First-principles data

## tetragonal Sc2Mg2Rh (I4/mmm)
r2SCAN meta-GGA results
Re(ε) at 633 nm: -6.1
imaginary permittivity ε″ at 633 nm: 17

## Nb4V2Mo3 (P-3m1)
r2SCAN meta-GGA results
mean atoms-in-molecules (AIM) charge on Nb: 0.31 e
mean atoms-in-molecules (AIM) charge on V: 0.40 e
mean atoms-in-molecules (AIM) charge on Mo: -0.68 e

## rhombohedral Ti4TaNi5Sn5 (R3m)
r2SCAN meta-GGA results
Re(ε) at 633 nm: 19
imaginary permittivity ε″ at 633 nm: 27

## rhombohedral Rb3NaU3S8 (R-3m)
r2SCAN+rVV10 shifted to the HSE06 gap results
calculated optical absorption onset relative to E_g: 0.15 eV
energy at which direct absorption first reaches 10 per micrometre: 2.58 eV
589 nm absorption coefficient due to k-conserving transitions: 0.00 per μm
η_max of an ideal 0.5 μm thick solar cell (direct transitions only): 11.4 %